Simulation summary

(11-20) Cr2SbTe surface [P-6m2, No. 187], film thickness 6.0 Å | LDA | work function 4.47 eV
(111) γ′-TiCo3 surface, film thickness 8.2 Å | PET-OMat-S (machine-learned potential) | surface energy γ 2.25 J/m²
L12 NbRu3 [Pm-3m, No. 221] | PBE | lattice constant a 3.892 Å
(101) ZrGeSb surface [P4/nmm, No. 129], film thickness 3.5 Å | LDA | surface energy γ 1.38 J/m²